First-principles data

Task: estimate the HSE06 result for Rb3TlS3 (C2/m, No. 12).
Answer: computed energy band gap 2.9 eV

Task: estimate the r²SCAN result for KLYF (P21/c, No. 14).
Answer: energy above the convex hull 0.0 meV/atom, atomisation energy per atom 5.18 eV per atom and ρ 3.52 g/cm3

Q: What does r²SCAN give for ZrCuAuAl (P-6m2, No. 187)?
A: The g(E_F) is 0.50 per eV per atom.

Q: What does r²SCAN give for TlHfTaO6 (P42nm, No. 102)?
A: The heat of formation is -2.7 eV per atom.

Q: What does r²SCAN give for SrAgScS3 (P21/m, No. 11)?
A: The shear modulus μ is 29.2 GPa, the elastic modulus is 75.0 GPa, the ν is 0.29, the ρ is 4.27 g/cm3, the bulk modulus B is 56.0 GPa and the universal anisotropy index A^U is 1.3.

Q: What does HSE06 give for Zn2MnSbO6 (P21/m, No. 11)?
A: The computed direct band gap is 2.44 eV and the computed E_gap with SO coupling is 2.29 eV.

Q: What does r²SCAN give for LiTaCoGa (F-43m, No. 216)?
A: The energy above the convex hull is 45 meV/atom, the atomisation energy per atom is 4.55 eV per atom, the ρ is 10.39 g/cm3 and the formation enthalpy with spin-orbit coupling is -0.274 eV per atom.

Q: What does r²SCAN give for CrRh2Ir5 (I4/mmm, No. 139)?
A: The EFG V_zz (Cr) is -0.87 ×10²¹ V/m², the EFG asymmetry parameter η at the Cr site is 0.00, the magnitude of the Cr quadrupole coupling constant is 3.14 MHz, the highest nuclear quadrupole resonance frequency of chromium is 1.57 MHz, the EFG V_zz (Rh) is 0.40 ×10²¹ V/m² and the EFG asymmetry parameter η at the Rh site is 0.00.

Task: estimate the r²SCAN result for ErAu2 (I4/mmm, No. 139).
Answer: CIE L* 80, CIELAB a* (+ red, − green) -7, CIELAB b* (+ yellow, − blue) 17 and chroma in the CIE L*a*b* colour space 18

Task: estimate the r²SCAN result for barium calcium tungstate (I4/m, No. 87).
Answer: mean Ba Bader volume 22.9 Å3, mean Ca Bader volume 10.9 Å3, mean W Bader volume 8.4 Å3 and mean O Bader volume 13.8 Å3

Q: What does r²SCAN give for the 119Sn Mössbauer spectrum of Mg6Sn2Si (Immm)?
A: The isomer shift (IS) at the Sn site relative to CaSnO3 or SnO2 is 1.71 mm/s, the quadrupole splitting (QS) at the Sn site is 0.16 mm/s, the EFG V_zz (Sn) is -1.91 ×10²¹ V/m² and the EFG asymmetry parameter η at the Sn site is 0.12.

Q: What does r2SCAN+U give for Bi2MgNiO6 (P21/c, No. 14)?
A: The Bi 6s PDOS at E_F (states/eV/Bi atom) is 0.082, the Bi 6p PDOS at E_F (states/eV/Bi atom) is 0.011, the Ni 3d PDOS at E_F (states/eV/Ni atom) is 0.033 and the O 2p PDOS at E_F (states/eV/O atom) is 0.089.